First-principles data

Calculations on an O vacancy with added H near the interface of amorphous ZrO2 on amorphous Al2O3 (5.2 Å into the amorphous Al2O3 from interface 1) with HISS (remark: one site in one model; a metastable level in HSE06; includes a wider rearrangement of the stack; its depth differs with its charge; the same calculation in HSE06 missed its lab check) yield a trap energy E<sub>T</sub> − E<sub>V</sub> for the 0/-1 transition, with respect to the a-ZrO<sub>2</sub> valence band of 4.68 eV.